Computed values

Heusler ScCo$_2$Sn (+1.5% biaxial strain in the (001) plane) was studied in GGA-PBEsol, where its lowest Γ-point phonon frequency excluding acoustic modes (imaginary reported as negative) equals 175.8 cm-1.